crystal & system & method & remark & ¹¹⁵In NQCC (C_Q) [MHz] \\
\hline
InGaZnO4 in the amorphous state & In atom (bonded to 6 O; 3.95 Å from the defect) at an O vacancy (charge +2; the missing O was bonded to 1 In, 1 Ga and 1 Zn; nearest metals In at 2.1 Å, Zn at 2.2 Å, Ga at 2.4 Å, Zn at 2.9 Å and Zn at 3.0 Å) & LAK on r2SCAN geometries & such values missed their lab check, which had only other elements; a learned potential made the glass & 309 \\